| Formula | Case | Method | Remark | Result |
|---|---|---|---|---|
| amorphous gallium zinc oxide with an atomic Ga:Zn ratio of 1:2 | O atom (bonded to 3 Zn; 3.53 Å from the defect) at an O vacancy (charge +2; the missing O was bonded to 1 Ga and 3 Zn; nearest metals Zn at 2.3 Å, Zn at 2.8 Å, Zn at 3.3 Å, Zn at 3.3 Å and Zn at 3.6 Å) | r2SCAN | not checked against measurements; a learned potential made the glass; includes a lasting rearrangement of the glass; without the cell's charged background, about 0.2 eV higher per unit of positive charge; with the core hole its sign may differ | initial-state O 1s core-level binding energy shift relative to the O average in the defect-free film -0.79 eV; O 1s BE shift (initial state only, same atom, defective minus pristine) -0.20 eV |
| amorphous indium gallium oxide with an atomic In:Ga ratio of 1:1 | O atom (bonded to 2 In and 1 Ga; to 3 In and 1 Ga without the defect; 3.72 Å from the defect) at interstitial H (charge +1; as a hydroxyl; nearest metals In at 2.5 Å, In at 2.6 Å, In at 2.7 Å, Ga at 2.8 Å and Ga at 2.8 Å) | r2SCAN | not checked against measurements; a learned potential made the glass; includes a lasting rearrangement of the glass; without the cell's charged background, about 0.2 eV higher per unit of positive charge; with the core hole its sign may differ | initial-state O 1s core-level binding energy shift relative to the O average in the defect-free film 0.97 eV; O 1s BE shift (initial state only, same atom, defective minus pristine) 0.34 eV |
| non-crystalline Ga2O3 | O atom (bonded to 3 Ga; 3.33 Å from the defect) at an O vacancy (charge +2; the missing O was bonded to 3 Ga; nearest metals Ga at 1.6 Å, Ga at 2.1 Å, Ga at 2.2 Å, Ga at 3.1 Å and Ga at 3.3 Å) | r2SCAN | not checked against measurements; a learned potential made the glass; includes a lasting rearrangement of the glass; without the cell's charged background, about 0.2 eV higher per unit of positive charge; with the core hole its sign may differ | initial-state O 1s core-level binding energy shift relative to the O average in the defect-free film -0.08 eV; O 1s BE shift (initial state only, same atom, defective minus pristine) -0.20 eV |
| amorphous phase of In-Ga-Zn-O with 1:3:6 cation stoichiometry | O atom (bonded to 1 Ga and 2 Zn; 2.96 Å from the defect) at interstitial H (charge -1; as a hydroxyl; nearest metals Zn at 2.6 Å, Zn at 2.6 Å, Zn at 2.6 Å, Ga at 2.6 Å and Zn at 2.8 Å) | r2SCAN | not checked against measurements; a learned potential made the glass; it may ionize in a larger cell; metals trap two of the electrons, and in HSE06 such forms are almost never as stable as charge +1; includes a lasting rearrangement of the glass; without the cell's charged background, about 0.2 eV higher per unit of positive charge; with the core hole its sign may differ | initial-state O 1s core-level binding energy shift relative to the O average in the defect-free film -0.47 eV; O 1s BE shift (initial state only, same atom, defective minus pristine) -0.15 eV |
| amorphous indium zinc oxide with an atomic In:Zn ratio of 1:1 | O atom (bonded to 3 In and 1 Zn; 2.80 Å from the defect) at interstitial H (charge +1; as a hydroxyl; nearest metals Zn at 2.3 Å, Zn at 2.3 Å, Zn at 2.6 Å, In at 2.6 Å and In at 2.8 Å) | r2SCAN | not checked against measurements; a learned potential made the glass; without the cell's charged background, about 0.2 eV higher per unit of positive charge; with the core hole its sign may differ | initial-state O 1s core-level binding energy shift relative to the O average in the defect-free film 0.28 eV; O 1s BE shift (initial state only, same atom, defective minus pristine) 0.16 eV |
| amorphous indium zinc oxide with an atomic In:Zn ratio of 1:2 | O atom (bonded to 2 In and 2 Zn; to 1 In and 2 Zn without the defect; 2.60 Å from the defect) at an O vacancy holding two H (charge 0; as two H on metals; the missing O was bonded to 2 In and 2 Zn; nearest metals In at 2.1 Å, Zn at 2.2 Å, Zn at 2.4 Å, In at 2.8 Å and Zn at 3.0 Å) | r2SCAN | not checked against measurements; a learned potential made the glass; includes a lasting rearrangement of the glass; with the core hole its sign may differ | initial-state O 1s core-level binding energy shift relative to the O average in the defect-free film 0.07 eV; O 1s BE shift (initial state only, same atom, defective minus pristine) 0.09 eV |
| amorphous phase of In-Ga-Zn-O with 10:1:1 cation stoichiometry | O atom (bonded to 3 In and 1 Zn; 2.94 Å from the defect) at an O vacancy with one H 2.1 Å away (charge -1; as H on metal; the missing O was bonded to 3 In and 1 Zn; the metals nearest to the vacant site are In at 1.6 Å, In at 1.8 Å, Zn at 2.4 Å, In at 2.8 Å and In at 3.5 Å) | r2SCAN | not checked against measurements; a learned potential made the glass; it may ionize in a larger cell; metals trap two of the electrons, and in HSE06 such forms are almost never as stable as charge +1; without the cell's charged background, about 0.2 eV higher per unit of positive charge; with the core hole its sign may differ | initial-state O 1s core-level binding energy shift relative to the O average in the defect-free film -0.10 eV; O 1s BE shift (initial state only, same atom, defective minus pristine) 0.18 eV |
| a-InGaZnO4 at a low density of 5.24 g/cm³ | O atom (bonded to 2 In and 1 Ga; to 3 In and 1 Ga without the defect; 2.87 Å from the defect) at an O vacancy with one H 3.9 Å away (charge -1; as H on metal; the missing O was bonded to 2 In and 1 Ga; the metals nearest to the vacant site are In at 1.6 Å, In at 2.0 Å, In at 2.9 Å, In at 3.5 Å and Ga at 3.5 Å) | r2SCAN | not checked against measurements; a learned potential made the glass; metals trap two of the electrons, and in HSE06 such forms are almost never as stable as charge +1; without the cell's charged background, about 0.2 eV higher per unit of positive charge; with the core hole its sign may differ | initial-state O 1s core-level binding energy shift relative to the O average in the defect-free film -0.46 eV; O 1s BE shift (initial state only, same atom, defective minus pristine) -0.77 eV |
| amorphous indium zinc oxide with an atomic In:Zn ratio of 2:1 | O atom (bonded to 3 In and 1 Zn; 3.69 Å from the defect) at interstitial H (charge -1; as H on metal; nearest metals In at 1.8 Å, In at 2.1 Å, In at 2.4 Å, Zn at 3.0 Å and Zn at 3.1 Å) | r2SCAN | not checked against measurements; a learned potential made the glass; usually not the lowest form at this charge; without the cell's charged background, about 0.2 eV higher per unit of positive charge; with the core hole its sign may differ | initial-state O 1s core-level binding energy shift relative to the O average in the defect-free film -0.73 eV; O 1s BE shift (initial state only, same atom, defective minus pristine) -0.12 eV |
| amorphous phase of In-Ga-Zn-O with 1:1:4 cation stoichiometry | O atom (bonded to 1 Ga and 3 Zn; 2.98 Å from the defect) at an O vacancy (charge +2; the missing O was bonded to 1 In and 3 Zn; nearest metals Zn at 1.8 Å, Zn at 2.0 Å, Zn at 2.2 Å, In at 2.4 Å and Ga at 3.5 Å) | r2SCAN | not checked against measurements; a learned potential made the glass; without the cell's charged background, about 0.2 eV higher per unit of positive charge; with the core hole its sign may differ | initial-state O 1s core-level binding energy shift relative to the O average in the defect-free film 0.30 eV; O 1s BE shift (initial state only, same atom, defective minus pristine) -0.02 eV |
| amorphous indium gallium oxide with an atomic In:Ga ratio of 1:5 | O atom (bonded to 2 Ga; 3.90 Å from the defect) at an O vacancy holding one H (charge +1; as H on metal; the missing O was bonded to 4 Ga; nearest metals Ga at 1.9 Å, Ga at 2.1 Å, Ga at 2.5 Å, Ga at 2.7 Å and Ga at 3.0 Å) | r2SCAN | not checked against measurements; a learned potential made the glass; the structure isn't a minimum in HSE06; includes a lasting rearrangement of the glass; without the cell's charged background, about 0.2 eV higher per unit of positive charge; with the core hole its sign may differ | initial-state O 1s core-level binding energy shift relative to the O average in the defect-free film -1.03 eV; O 1s BE shift (initial state only, same atom, defective minus pristine) -0.01 eV |
| amorphous Ga-Zn oxide (Ga:Zn = 2:1) | O atom (bonded to 3 Ga; to 2 Ga and 1 Zn without the defect; 2.90 Å from the defect) at an O vacancy holding one H (charge +1; as H on metal; the missing O was bonded to 3 Ga; nearest metals Ga at 1.6 Å, Ga at 2.2 Å, Ga at 2.7 Å, Zn at 3.2 Å and Ga at 3.5 Å) | r2SCAN | not checked against measurements; a learned potential made the glass; without the cell's charged background, about 0.2 eV higher per unit of positive charge; with the core hole its sign may differ | initial-state O 1s core-level binding energy shift relative to the O average in the defect-free film 0.19 eV; O 1s BE shift (initial state only, same atom, defective minus pristine) -0.11 eV |
| amorphous Ga-Zn oxide (Ga:Zn = 1:1) | O atom (neighbours Ga at 1.84 Å (which has 4 O), Zn at 1.93 Å (4 O), Zn at 2.12 Å (4 O), Zn at 2.20 Å (4 O)), defect-free, quenched sample 8 | r2SCAN | not checked against measurements; a learned potential made the glass | initial-state O 1s core-level binding energy shift relative to the O average in the defect-free film 0.35 eV |
| amorphous In-Ga oxide (In:Ga = 1:2) | O atom (bonded to 1 In and 2 Ga; 3.24 Å from the defect) at interstitial H (charge -1; as H on metal; nearest metals Ga at 1.8 Å, In at 2.0 Å, In at 2.7 Å, Ga at 3.2 Å and In at 3.4 Å) | r2SCAN | not checked against measurements; a learned potential made the glass; usually not the lowest form at this charge; without the cell's charged background, about 0.2 eV higher per unit of positive charge; with the core hole its sign may differ | initial-state O 1s core-level binding energy shift relative to the O average in the defect-free film -0.64 eV; O 1s BE shift (initial state only, same atom, defective minus pristine) -0.06 eV |
| amorphous phase of In-Ga-Zn-O with 1:4:1 cation stoichiometry | O atom (bonded to 1 In, 1 Ga and 1 Zn; 3.39 Å from the defect) at interstitial H (charge -1; as a hydroxyl; nearest metals Ga at 2.4 Å, In at 2.4 Å, Ga at 2.5 Å, Zn at 2.6 Å and Ga at 2.7 Å) | r2SCAN | not checked against measurements; a learned potential made the glass; metals trap two of the electrons, and in HSE06 such forms are almost never as stable as charge +1; without the cell's charged background, about 0.2 eV higher per unit of positive charge; with the core hole its sign may differ | initial-state O 1s core-level binding energy shift relative to the O average in the defect-free film -0.15 eV; O 1s BE shift (initial state only, same atom, defective minus pristine) -0.30 eV |
| amorphous phase of In-Ga-Zn-O with 5:1:6 cation stoichiometry | O atom (bonded to 4 Zn; 3.61 Å from the defect) at interstitial H (charge -1; as H on metal; nearest metals Zn at 1.7 Å, In at 1.9 Å, Zn at 2.2 Å, Zn at 3.3 Å and Zn at 3.3 Å) | r2SCAN | not checked against measurements; a learned potential made the glass; usually not the lowest form at this charge; without the cell's charged background, about 0.2 eV higher per unit of positive charge; with the core hole its sign may differ | initial-state O 1s core-level binding energy shift relative to the O average in the defect-free film 0.14 eV; O 1s BE shift (initial state only, same atom, defective minus pristine) 0.05 eV |